DFT results

| Crystal | Symmetry | Case | Method | Result | observed |
|---|---|---|---|---|---|
| Al2AsSb | R3m | (11-20) surface, 12.7 Å film | GGA-PBEsol | electron affinity (EA) 4.29 eV | - |
| PtNiSi | I-4m2 | neutral Si-on-Ni antisite, 24-atom cell, from the pure elements | GGA-PBE | formation enthalpy 1.93 eV | - |
| hexagonal AgCuCs$_6$O$_2$ | P$\bar{6}$m2 | - | r²SCAN | volume per atom 40.2 Å^3/atom | - |
| tetragonal NbTiCaBaO$_6$ | P4mm | - | LDA | near-Fermi-level density of states (DOS, window half-width ≈ 0.4 eV) 0.211 states/eV per atom | - |
| tetragonal Hg$_3$SeTe$_2$ | I$\bar{4}$m2 | (100) surface plane, d$_{slab}$ = 6.8 Å | GGA-PBE | E$_{vac}$ − E$_{VBM}$ 4.90 eV | - |
| rhombohedral Bi$_2$Te$_3$ | R$\bar{3}$m | sheet, 2-layer slab | GGA-PBEsol | theoretical E$_g$ (direct) 0.569 eV | bulk Bi2Te3 (R-3m): smallest direct gap 0.18 eV |
| wurtzite BP | P6$_3$mc | (10$\bar{1}$0) surface plane, d$_{slab}$ = 8.3 Å | GGA-PBEsol | E$_{vac}$ − E$_{VBM}$ 5.12 eV | - |
| monoclinic W$_4$SeTe$_7$ | Pm | neutral selenium on the tellurium site (site 4 of 7), 24-atom supercell, elemental reference states | rev-vdW-DF2 | formation enthalpy -0.67 eV | - |
| trigonal AlGa$_2$P$_2$As | P3m1 | (11$\bar{2}$0) surface plane, d$_{slab}$ = 7.9 Å | GGA-PBE | electron affinity (EA) 4.11 eV | - |
| MnP-type NiSi | Pnma | (001) surface plane, d$_{slab}$ = 11.1 Å | MACE-MPA-0 (machine-learned potential) | γ$_{surf}$ 1.89 J/m² | - |
| hexagonal H$_4$NF | P6$_3$mc | neutral fluorine-site vacancy, 36-atom supercell | PBE+D3(BJ) | net spin magnetisation per cell 0.958 μB; largest atomic spin magnetic moment 0.270 μB | - |
| rhombohedral GaInPAs | R3m | neutral gallium-site vacancy, 28-atom supercell | GGA-PBEsol | average nearest-neighbor outward relaxation at the defect site -0.584 Å; max. displacement of host atoms 2.184 Å | - |
| monoclinic Mo$_2$W$_3$Si$_{10}$ | C2/m | - | GGA-PBE | near-Fermi-level density of states (DOS, window half-width ≈ 0.4 eV) 0.127 states/eV per atom | - |
| tetragonal Hf$_2$N$_2$O | I4/mmm | - | SevenNet-l3i5+D3(BJ) (machine-learned potential) | volume per atom 17.2 Å^3/atom | - |
| orthorhombic ZnMnCdTe$_3$ | Imm2 | (010) surface plane, d$_{slab}$ = 8.8 Å | PW91+U | net magnetic moment μ 0.83 μ_B/atom | - |
| tetragonal TaAlO$_4$ | I4$_1$md | (110) surface plane, d$_{slab}$ = 9.2 Å | SevenNet-l3i5 (machine-learned potential) | γ$_{surf}$ 1.00 J/m² | - |